Calculated properties

At the DFT (r2SCAN) level, oxygen impurity at the CSL Σ7 (21-30)[0001] symmetric tilt boundary in close-packed hexagonal ruthenium (Γ = 1/0.61 atoms/nm²) (remark: this method missed its lab check) shows a min E_seg vs. interstitial solute in bulk Ru (E_seg < 0: segregation favored) of -2.05 eV.